RbBa2YTe4 [Cmmm, No. 65], Te vacancy (V(Te)) | r²SCAN+rVV10, against HSE06's band edges | donor transition level below the conduction band minimum: 0.07 eV | deepest defect level measured from the nearest band edge: 0.87 eV
ThRh2Ge2 [I4/mmm, No. 139], (103) slab | DFT (r2SCAN) | vacuum work function: 4.1 eV
RbNaLiAlAs2 [Pbcm] | HSE06+D3 | theoretical Eg^dir: 2.39 eV | theoretical electronic band gap Eg with SOC included: 2.27 eV | ρ: 3.70 g/cm³ | energy relative to the most stable decomposition products: 17 meV atom⁻¹
MnSn3O8 [Cmmm] | r²SCAN+rVV10 | E_f: -1.9 eV per atom
Ag5CuV2O8 [P1] | hybrid DFT (HSE06) | theoretical electronic band gap Eg with SOC included: 1.85 eV
Sn5O6 [P-1, No. 2] | DFT (r2SCAN) | volume: 18 Å^3/atom
Hf2Ta4Rh5Ir2Sb7 [C2], (001) surface | DFT (r2SCAN) | surface energy: 1.7 J/m²
ZnBeAlPN4 [P2_1/c, No. 14] | DFT (r2SCAN) | r2SCAN high-frequency relative permittivity: 4.54
In2WO6 [P321] | r²SCANh | E_f: -2.0 eV per atom
YSn2O3Cl [P4/nmm, No. 129] | hybrid DFT (HSE06) | theoretical bandgap: 1.7 eV
orthorhombic MgSiN2 [Pna21], (120) surface | r²SCAN+rVV10 | surface energy: 2.5 J/m²
Bi4NiPd8Te6 [P3m1, No. 156] | DFT (r2SCAN) | E_f: -0.3 eV per atom
In2Hf7N8 [P-6m2, No. 187] | DFT (r2SCAN) | ρ: 11.65 g/cm³ | crystal binding energy relative to isolated atoms: 6.79 eV per atom | DOS at EF: 0.144 per eV per atom
Ta2VCo3 [P6_3/mmc, No. 194] | DFT (r2SCAN) (remark: the magnetic order is undecided) | ferromagnetic stabilization energy relative to the lowest competing magnetic order: 2 meV per magnetic atom
Zn2Ti3O8 [P1, No. 1] | hybrid DFT (HSE06) | magnetic moment: 0.0 Bohr magnetons per atom
SmTiO2N [P21] | DFT (r2SCAN) | E_f: -3.0 eV per atom